DFT results

compound; space group; case; theory; remark; result; lab value
TiAg2Au; Fmmm; -; HSE03; doubtful; volume per atom 17.7 A^3/atom; -
SrGa2O4; P21; -; DSH; -; calculated band-gap energy 6.70 eV; SrGa2O4 (phase not stated): optical gap 4.7 eV (optical absorption)
Ga2ZnSTeSe2; P1, no. 1; -; DFT-PBEsol; -; calculated band-gap energy 1.34 eV; -
NiYSiN; P4/nmm, no. 129; -; DFT-PBEsol; -; volume per atom 13.3 A^3/atom; -
Co6TiHfSc4; I4/mmm, no. 139; -; vdW-DF2; -; total magnetic moment per atom 0.21 Bohr magnetons per atom; -
BaLaO; P4/nmm; -; DFT-PBEsol; doubtful: it relaxed to a cell whose proportions differ from the given one's by over 8%; lowest zone-center optical phonon frequency (negative if imaginary) 21.05 cm-1; -
ZnNiPtHf; F-43m, no. 216; +2% (111) biaxial strain, out-of-plane dimension fixed; DFT-r2SCAN; without LO-TO splitting; highest optical phonon frequency at Γ 163 cm-1; -
Ga2In2TeSe2S; Cm, no. 8; -; r2SCAN+rVV10; -; E_f -0.60 eV atom⁻¹; -